formula & space group & case & method & remark & result & lab value \\
\hline
Al3Cu3Ni2 & C2/m & +3% biaxial strain in the (010) plane, other dimensions held & r2SCAN & doubtful & minimum first-shell distance around Ni 2.432 Å; maximum first-shell Ni–neighbour separation r_max 2.833 Å & - \\
NbMoGe2Si2 & Pm & - & PBE & - & mean atomic volume 15.7 Å³/atom & - \\
ordered Ga0.75Al0.25N & Cm & -3% biaxial strain in the (010) plane & PBE & - & strain energy per atom 24.36 meV atom⁻¹; avg. in-plane stress (+ = tension) -11.29 GPa & - \\
Cl2YZr & - & atomically thin sheet, +1.2% biaxial strain in its plane & r2SCAN & doubtful & work function φ 4.89 eV & - \\
CuAu-I-type MnPt & - & +1% biaxial strain in the (110) plane & optB88-vdW & not the ground state & net magnetization 2.18 μ_B/atom & - \\
cubic BaZrO3 & Pm-3m & +3% biaxial strain in the (001) plane & PBE & - & theoretical density 5.781 g/cm³; average nearest-neighbor distance 2.311 Å; minimum first-shell distance around Zr 2.087 Å; maximum first-shell Zr–neighbour separation r_max 2.182 Å; lattice strain Δd/d0 of the (001) planes -1.486 % & unstrained BaZrO3 (cubic, Pm-3m): density = 6.26 g/cm³ (theoretical (X-ray) density) \\
ordered Ta0.75Nb0.25C & Pm-3m & - & MACE-MPA-0 (machine-learned potential) & - & mean atomic volume 11.2 Å³/atom & - \\
TlHg3 & Pm-3m & - & r²SCAN+rVV10 & - & density of states N(E) averaged over approximately EF ± 0.2 eV 0.283 states/eV per atom & - \\